First-principles data

| Formula | System | Functional | Remark | Energy barrier measured from the adsorbed state [eV] | E$_{TS}$ − E(separated reactants) [eV] | Reverse activation energy from the adsorbed products [eV] | Overall kinetic barrier for reaction and desorption (largest cumulative climb between any state and a later one) [eV] |
|---|---|---|---|---|---|---|---|
| low-cristobalite SiO$_2$(101) with 4.9 single silanol groups per square nanometre | reaction O-H* + HfCp2Cl2 → O-Hf(C5H5)2Cl* + HCl (first ligand exchange), slab model with a 1.63 nm² lateral cell | HSE06-D3(BJ)//r2SCAN+rVV10 | r2SCAN+rVV10 missed its lab check on barriers | 0.54 | -0.48 | 0.43 | 0.63 |